First-principles data

Within hybrid DFT (HSE06), a phosphorus interstitial defect (P_i) in BN (F-43m) (using elemental reference phases for the atomic chemical potentials) (remark: a lower state may be missing; the guest may have taken a host atom's site; not checked against measurements) is found to have a formation energy with Fermi level in mid gap of 14.44 eV, a most stable charge with Fermi level in mid gap of 1 e, a formation energy with Fermi level at valence band top (charge +3) of 8.04 eV, a formation energy with Fermi level at valence band top (charge +1) of 11.55 eV and a formation energy with Fermi level at valence band top (charge 0) of 16.16 eV. A titanium atom occupying a zinc lattice site (TiZn) in zinc-blende ZnTe (using elemental reference phases for the atomic chemical potentials) was studied in rev-vdW-DF2 with HSE06 band edges (remark: not checked against measurements), where its formation energy with Fermi level in mid gap equals 0.91 eV and its most stable charge with Fermi level in mid gap equals 0.00 e. C on Zn's site in Zn2SnO4 (P4122) (on the 4a site with 6 O neighbours at a mean 2.13 Å, with the pure elements as reservoirs) was studied in hybrid DFT (HSE06) (remark: a lower state may be missing; not checked against measurements), where its formation energy with Fermi level in mid gap equals 1.76 eV, its most stable charge with Fermi level in mid gap equals 2 e and its formation energy with Fermi level at valence band top (charge +2) equals -1.57 eV. A lanthanum atom occupying a molybdenum lattice site (LaMo) in 2H-MoS2 (P6_3/mmc) (using elemental reference phases for the atomic chemical potentials) was studied in r2SCAN+rVV10 with HSE06 band edges (remark: not converged with the cell's size; not checked against measurements), where its formation energy with Fermi level in mid gap equals 2.00 eV and its most stable charge with Fermi level in mid gap equals -2 e. An yttrium atom occupying a silicon lattice site (YSi) in 3C-SiC (F-43m) (using elemental reference phases for the atomic chemical potentials) was studied in r2SCAN with HSE06 band edges (remark: not converged with the cell's size; not checked against measurements), where its formation energy with Fermi level in mid gap equals 4.46 eV and its most stable charge with Fermi level in mid gap equals 0.00 e. Within hybrid DFT (HSE06), interstitial W in CuAu-ordered GaAlAs2 (P-4m2) (an ordered alloy, with the pure elements as reservoirs) (remark: a lower state may be missing; a hybrid suits this metal reservoir poorly; not checked against measurements) is found to have a formation energy with Fermi level in mid gap of 4.55 eV, a most stable charge with Fermi level in mid gap of 1 e, a formation energy with Fermi level at valence band top (charge +3) of 3.12 eV, a formation energy with Fermi level at valence band top (charge +2) of 3.14 eV, a formation energy with Fermi level at valence band top (charge +1) of 3.62 eV and a formation energy with Fermi level at valence band top (charge 0) of 4.59 eV. A sulfur atom occupying a phosphorus lattice site (SP) in zinc-blende GaP (F-43m) (using elemental reference phases for the atomic chemical potentials) was studied in rev-vdW-DF2 with HSE06 band edges (remark: not checked against measurements), where its formation energy with Fermi level in mid gap equals -0.02 eV and its most stable charge with Fermi level in mid gap equals 1 e. A gallium atom occupying a germanium lattice site (GaGe) in tetragonal GeO2 (using elemental reference phases for the atomic chemical potentials) was studied in rev-vdW-DF2 with HSE06 band edges (remark: not checked against measurements), where its formation energy with Fermi level in mid gap equals 0.45 eV and its most stable charge with Fermi level in mid gap equals -1 e. A lanthanum atom occupying a magnesium lattice site (LaMg) in MgO (Fm-3m) (using elemental reference phases for the atomic chemical potentials) was studied in rev-vdW-DF2 with HSE06 band edges (remark: not checked against measurements), where its formation energy with Fermi level in mid gap equals 2.26 eV and its most stable charge with Fermi level in mid gap equals 1 e. C on Si's site in diamond cubic Si (Fd-3m) (with the pure elements as reservoirs) was studied in hybrid DFT (HSE06) (remark: not checked against measurements), where its formation energy with Fermi level in mid gap equals 1.71 eV, its most stable charge with Fermi level in mid gap equals 0.00 e and its formation energy with Fermi level at valence band top (charge 0) equals 1.71 eV. A chlorine interstitial defect (Cl_i) in GeAsSe (Pnna) (using elemental reference phases for the atomic chemical potentials) was studied in r2SCAN+rVV10 with HSE06 band edges (remark: a lower state may be missing; not converged with the cell's size; not checked against measurements), where its formation energy with Fermi level in mid gap equals 0.31 eV and its most stable charge with Fermi level in mid gap equals 1 e. A tantalum atom occupying a beryllium lattice site (TaBe) in wurtzite BeO (using elemental reference phases for the atomic chemical potentials) was studied in rev-vdW-DF2 with HSE06 band edges (remark: not converged with the cell's size; not checked against measurements), where its formation energy with Fermi level in mid gap equals 8.43 eV and its most stable charge with Fermi level in mid gap equals 1 e.